DFT results

* elemental silicon-I, C_Si-N_i complex, charge 0, spin 1/2, about C1 symmetry, nucleus: Si with 4 Si at 2.36 to 2.45 Å, 3.37 Å from the atom with the most spin: DD-PBE0 on HSE06 geometries (remark: the isotropic part lacks core polarization) isotropic ²⁹Si hyperfine parameter A_iso -68.8 MHz, ²⁹Si anisotropic HFCC A_aniso (A∥ = A_iso + 2A_aniso) 2.29 MHz
* beta-trisilicon tetranitride, Si_N-V_N complex, charge -3, spin 1/2, on the N site with 3 Si at a mean 1.74 Å and the N site with 3 Si at a mean 1.74 Å, about C1 symmetry, nucleus: Si with 4 N at 1.69 to 1.75 Å, 5.23 Å from the atom with the most spin: r2SCAN on HSE06 geometries (remark: the isotropic part lacks core polarization) isotropic ²⁹Si hyperfine parameter A_iso -53.3 MHz, ²⁹Si anisotropic HFCC A_aniso (A∥ = A_iso + 2A_aniso) -2.28 MHz
* 3C-carborundum (F-43m, #216), Si_i, 3C polytype, charge +1, spin 1/2, about Cs symmetry, nucleus: Si with 4 C at 1.85 to 1.97 Å and 1 Si at 2.48 Å, 2.48 Å from the atom with the most spin, mean of 2 alike: PBEsol on HSE06 geometries (remark: this charge is never the stable one; the state is in doubt; the isotropic part lacks core polarization) isotropic ²⁹Si hyperfine parameter A_iso -25.6 MHz, ²⁹Si anisotropic HFCC A_aniso (A∥ = A_iso + 2A_aniso) -0.28 MHz
* alpha-quartz SiO2 (P3221), C on Si's site next to interstitial O, charge +1, spin 1/2, about C1 symmetry, nucleus: Si with 4 O at 1.60 to 1.61 Å, 3.51 Å from the atom with the most spin: r2SCAN on HSE06 geometries (remark: the isotropic part lacks core polarization) isotropic ²⁹Si hyperfine parameter A_iso 0.40 MHz, ²⁹Si anisotropic HFCC A_aniso (A∥ = A_iso + 2A_aniso) -0.33 MHz